First-principles data

initially clean Si(100)-p(2×2) buckled-dimer surface with F at a coverage of 13.5 × 10¹⁴ cm⁻², one impact of a neutral 15 eV Ar atom, normally incident, aim offset 0.1 Å from the highest Si atom, line passing F (0.8 Å above the top) at 1.30 Å and F (0.6 Å above the top) at 1.50 Å, slab 0 K, depth origin at the host's highest atom, increasing downward, negative above / r2SCAN molecular dynamics (remark: one trajectory, not a mean) / distance from the projectile to its nearest atom (at 75.4 fs): 2.86 Å / distance from the projectile to its nearest atom (at 96.4 fs): 3.02 Å / distance from the projectile to its nearest atom (at 117.4 fs): 3.29 Å